Calculated properties

[LDA] RbCs3Br4F4 (space group Amm2) (remark: doubtful: it includes the strain energy of another functional's geometry): mixing energy relative to RbBrF and CsBrF in the I4/mmm structure = 5.899 meV per atom